DFT results

Within PBEsol, Co2GeSi(100) (space group P21) (8.9 Å thick film) is found to have an E_vac − E_F of 4.59 eV.
Within PBEsol, the neutral As vacancy (VAs) in AsSiTa (space group P4/nmm) (+1% biaxial (001) strain, 24-atom supercell, elemental reference states) is found to have an E_f of 2.85 eV.
Within PBEsol, a Ga-for-Ti substitution (GaTi) in GeMg2O6Ti (space group R3) (1-in-4 replacement) is found to have a calculated largest energy gap near the Fermi level of 3.341 eV and a calculated ε(lowest unoccupied) − ε(highest occupied) of 0.000 eV.
A Sn-for-As substitution (SnAs) in AsMg3Sb (space group Pm) (1-in-6 replacement) was studied in PBEsol, where its lattice parameter along the a axis equals 4.421 Å, its cell length b equals 4.615 Å, its c-axis length equals 6.521 Å, its mean dopant-site bond length (CN = 6) equals 2.887 Å and its ΔV/V (per-atom volumes) equals 1.383 %.
Neutral antisite Ga on the Al sublattice (GaAl) in AlGaP2 (space group P-4m2) (relative to the pure elements, supercell of 32 atoms) was studied in PBE, where its E_f equals 0.40 eV.
trigonal tellurium(10-11) (space group P3121) (8.4 Å thick film) was studied in PBEsol, where its γ_surf equals 0.61 J/m2.
Within PET-OMat-S (machine-learned potential), Ni3PdSi4 (space group P21/m) is found to have a mean atomic volume of 12.9 Å3/atom.
Within LDA (VWN), N5Nb2Ti3(001) (space group Immm) (15.2 Å thick film) (remark: doubtful: it includes the strain energy of another functional's geometry) is found to have a γ_surf of 3.02 J/m2.